Compound  Functional  Remark  Log10 of the desorption rate constant in s⁻¹ (200 °C)  Log10 of the desorption rate constant in s⁻¹ (300 °C)  Log10 of the desorption rate constant in s⁻¹ (400 °C)
CH3CHO on the Al-terminated (100) surface of NiAl  detailed balance with unit sticking on RPBE//rev-vdW-DF2  the same calculation in rev-vdW-DF2 missed its lab check on binding energies  1.3  4.2  6.2